Computed values

Formula & Symmetry & System & Functional & Remark & Result \\
\hline
Y$_{6}$Ru$_{5}$Ag(0 0 1) & Immm & 7.2 Å thick layer & DFT (r2SCAN) & - & near-Fermi-level density of states (DOS, window half-width ≈ 0.2 eV) 1.087 states/eV per atom \\
Co$_{2}$NbGe$_{2}$ & I4/mmm & - & DFT (r2SCAN) & - & Debye characteristic temperature from elastic data 426.2 K \\
BaPt$_{4}$Si$_{4}$(1 0 0) & I4/m & 12.7 Å thick layer & r²SCAN+SOC & doubtful: it includes the strain energy of another functional's geometry & surface energy γ 1.28 J m-2 \\
LaPdAs & Cmcm & - & hybrid DFT (HSE06) & - & theoretical energy gap 0.00 eV \\
ZrGe$_{2}$O$_{6}$ & P$\bar{3}$1m & - & r²SCAN+rVV10 & - & hole effective mass (harmonic mean over directions) 1.901 m_0 \\
PdAu$_{2}$Al$_{6}$ & C2/m & - & HISS & - & near-Fermi-level density of states (DOS, window half-width ≈ 0.4 eV) 0.272 states/eV per atom \\
Sc2GaAlN4 & C2/m & - & DFT (PBEsol) & - & softest optical mode frequency at q = 0 (negative if unstable) 146.4 1/cm \\
Sc6Ga2N & Fm-3m & (111) surface, 20.1 Å film & HSEsol & - & theoretical energy gap 0.00 eV \\
Mn$_{3}$FeBC$_{3}$ & Pm & - & DFT (PBEsol) & - & formation enthalpy 0.00 eV/atom \\
TiNbVSn(1 1 0) & F$\bar{4}$3m & 6.8 Å thick layer & DFT (PBEsol) & - & magnetic moment 0.16 Bohr magnetons per atom \\
HfTaVC$_{2}$ & R3m & - & DFT (PBEsol) & - & atomic volume 12.2 Å³ per atom \\
K$_{5}$H$_{3}$F$_{2}$(1 0 0) & C2/m & 11.1 Å thick layer & DFT (r2SCAN) & - & theoretical energy gap 2.41 eV \\
YScPd & Pnma & Co substituting for Pd, 1 in 8 & hybrid DFT (HSE06) & - & near-Fermi-level density of states (DOS, window half-width ≈ 0.4 eV) 0.837 states/eV per atom \\
Fr$_{2}$AsP$_{2}$ & Fmmm & neutral P-site vacancy (V$_{P}$), 30-atom host supercell, chemical potentials taken from the elemental phases & vdW-DF2 & doubtful: it includes the strain energy of another functional's geometry & E$_{f}$ 1.25 eV \\
stannite Cu$_{2}$HgSnSe$_{4}$ & I$\bar{4}$2m & Cl dopant on a Se site (Cl$_{Se}$), 1 in every 16 substituted & r²SCAN+D3(BJ) & - & total magnetization of the cell 0.933 μB; largest local spin magnetic moment μ$_{spin}$ 0.143 μB \\
Sc2S2Se & Immm & - & rev-vdW-DF2 & doubtful: it includes the strain energy of another functional's geometry & formation enthalpy -1.99 eV/atom \\